DFT results

Compound  Case  Method  Remark  Hole capture barrier Eb (classical, CCD, initial charge state q = -1) [eV]  Marcus barrier for hole capture in charge state -1 [eV]
silicon  vanadium at a substitutional site, spin-polarized, total moment 1 μB at charge state 0 and 2 μB at charge state -1  r²SCAN  the spin is unsure; such barriers missed their lab check, and real ones can be far lower  0.04  0.03